Calculated properties

amorphous InGaZnO4, O atom (bonded to 2 In and 2 Zn; 3.26 Å from the defect) at interstitial H (charge +1; as a hydroxyl; nearest metals Ga at 2.3 Å, Zn at 2.5 Å, Zn at 2.5 Å, In at 2.6 Å and Zn at 2.7 Å) by LAK on r2SCAN geometries (remark: such values missed their lab check; a learned potential made the glass) → C_Q (e²qQ/h) of ¹⁷O 3.07 MHz